Computed values

At the r2SCAN meta-GGA level, ordered K0.8Li1.2O (I4/mmm, #139) shows a volume per atom of 12.0 A^3/atom. At the r2SCAN meta-GGA level, Er2ScNi2 (R-3, #148) shows a volume per atom of 20.2 A^3/atom.